Rb3SbF6 [#146], biaxial ε_∥ = +1%, (0001) plane by SevenNet-l3i5 (machine-learned potential) -> average volume per atom 22 Å³/atom